Computed values

Formula; Symmetry; Method; Difference between the direct and fundamental band gaps (HSE06+SOC) [eV]; HSE06 band gap reduction due to spin-orbit coupling [eV]
Zn2AsP; P2_12_12_1; HSE06 with spin-orbit coupling; 0.45; 0.04